At the vdW-DF2 level, a Sc5Ir4In(110) slab in P4/mmm (6.6 Å film) shows a work function of 4.21 eV.
According to r2SCAN, an AgZn2Ga(110) slab in P4/mmm (7.2 Å film) has a N(E) within ~0.2 eV of EF of 0.273 states/eV per atom.
According to r2SCAN+SOC, the (100) surface of ErIr2Si2 in I4/mmm (4.0 Å film) has a net magnetic moment μ of 0.58 μ_B/atom.
At the PBEsol level, zircon-type LuCrO4 shows an E_f of -2.63 eV atom⁻¹.
According to PBEsol, a neutral N vacancy in Ti2SnN in P63/mmc (32-atom cell) has a N(E) within ~0.4 eV of EF of 0.681 states/eV per atom.
According to r2SCAN, a CrMnSb2O8(010) slab in Cmmm (9.9 Å film) (remark: not the ground state) has an electron affinity (EA) of 6.08 eV.
At the r2SCAN level, Mg3TaPd4 in P4/mmm shows a lattice parameter a of 2.953 angstrom and a length of lattice vector c of 14.44 angstrom.
At the r2SCAN+D3(BJ)-ATM level, K2VBr6 in Fm-3m shows a maximum atom-resolved spin moment of 1.205 Bohr magnetons.